Calculated properties

| Crystal | Space group | Functional | Remark | Result |
|---|---|---|---|---|
| Mg3CdS4 | R-3m | r2SCAN+rVV10 | - | E_form -1.45 eV per atom |
| (100) double perovskite Sr2AlNbO6 surface | - | HSE06, as a correction to r2SCAN | from the mean of two faces 2.1 eV apart; about 1.5 eV more on a face of like energy | electron affinity χ calculated with HSE06 1.29 eV; HSE06 ionization potential of the most stable surface 5.91 eV |